| formula | space group | method | r2SCAN-calculated ε_inf |
|---|---|---|---|
| ZnBeS2 | Pna21 | DFT-r2SCAN | 5.22 |